{"compound": "t-phase (P42/nmc) ZrO₂ with La and Sc dopants on 6.25% and 6.25% of the cation sites and compensating vacancies on 3.12% of the O sublattice", "system": "relaxed lattice parameters and positions (zero stress), one Zr₂₈La₂Sc₂O₆₂ SQS, no configurational averaging", "method": "HSE06", "remark": "not checked against measurements; the tetragonal cell is distorted, and is tetragonal only on average", "shortest pseudocubic lattice parameter [Å]": 5.112, "intermediate edge length of the pseudocubic cell [Å]": 5.121, "largest pseudocubic lattice parameter [Å]": 5.197}